Simulation summary

When AlTiNd₂O₆ [P4/mmm] is calculated with MACE-MPA-0 (machine-learned potential) (remark: not the ground state), the shear modulus (Hill average) is 93.97 GPa, the Young's modulus (Hill average) is 241.6 GPa, the elastic constant C11 is 319.7 GPa, the elastic constant C12 is 122.5 GPa, the elastic constant C13 is 128.1 GPa and the elastic constant C33 is 292.8 GPa.